Calculated properties

tetragonal Al₃V (No. 139), chemical (antisite) disorder, D022 structure, Bragg-Williams order parameter 0.00 (1 = perfect order, 0 = random), initialized ferromagnetically
functional: DFT (PBEsol)
remark: a cell changed shape, which a film might not allow
typical distance from V to the nearest V: 2.61 Å
typical distance from V to the nearest Al: 2.65 Å
typical distance from Al to the nearest Al: 2.69 Å